GaIn2Sb3Te9, sheet
functional: PBEsol
mean nearest-neighbour distance: 2.904 Å
vertical distance between the top and bottom atoms: 7.036 Å
unit-cell parameter a: 7.274 Å
average distance from In to its 6 nearest neighbors: 2.987 Å
average distance from Ga to its 6 nearest neighbors: 2.883 Å

AgS3Ta (110) in Cmcm, 13.2 Å slab
functional: PBE
mean nearest-neighbour distance: 2.447 Å
slab thickness between the outermost nuclei: 12.69 Å
shortest interatomic distance: 2.344 Å

NiB in Cmcm, (100) surface, 4.3 Å film
functional: PBEsol
mean nearest-neighbour distance: 1.912 Å
slab thickness between the outermost nuclei: 2.859 Å
shortest interatomic distance: 1.732 Å

NaCl-type SSr (110), 16.9 Å slab
functional: r2SCAN
mean nearest-neighbour distance: 2.956 Å
slab thickness between the outermost nuclei: 14.88 Å
shortest interatomic distance: 2.892 Å

Cl8CuMg3 in P2/m, sheet, thickness 1 layer
functional: PBE+D3(BJ)
mean nearest-neighbour distance: 2.457 Å
vertical distance between the top and bottom atoms: 2.807 Å
unit-cell parameter a: 6.170 Å
unit-cell edge length b: 7.196 Å

rutile GeO2 in P42/mnm, (100) surface, 8.9 Å film
functional: PBEsol
mean nearest-neighbour distance: 1.854 Å
slab thickness between the outermost nuclei: 8.594 Å
shortest interatomic distance: 1.823 Å

gamma-GaSe, sheet, 3-layer-thick film
functional: rev-vdW-DF2
mean nearest-neighbour distance: 2.469 Å
vertical distance between the top and bottom atoms: 20.89 Å
average spacing between adjacent layers: 8.040 Å

monoclinic LiO2Y (010), 12.2 Å slab
functional: PBEsol
mean nearest-neighbour distance: 1.963 Å
slab thickness between the outermost nuclei: 10.37 Å
shortest interatomic distance: 1.828 Å

L12 Fe3Pt (111) in Pm-3m, 6.4 Å slab
functional: PBEsol
mean nearest-neighbour distance: 2.575 Å
slab thickness between the outermost nuclei: 4.288 Å
shortest interatomic distance: 2.558 Å

layered perovskite O4Sr2Ti (001), 6.3 Å slab
functional: PBEsol
mean nearest-neighbour distance: 2.150 Å
slab thickness between the outermost nuclei: 3.933 Å
shortest interatomic distance: 1.939 Å

In5N4As in Imm2, (100) surface, 3.7 Å film
functional: PBE
mean nearest-neighbour distance: 2.140 Å
slab thickness between the outermost nuclei: 4.640 Å
shortest interatomic distance: 2.084 Å

rock salt PbTe (110) in Fm-3m, 6.8 Å slab
functional: PBEsol
mean nearest-neighbour distance: 3.141 Å
slab thickness between the outermost nuclei: 4.452 Å
shortest interatomic distance: 3.096 Å